DFT results

Within r2SCAN meta-GGA, O trapped at a vacancy of N in trigonal Nb2N [#162] (most stable of the nonequivalent N vacancy sites, O neighboring 6 Nb) is found to have a nearest O–Nb separation of 2.20 Å and a distance from O to the nearest ideal N lattice site (vacant) of 0.00 Å.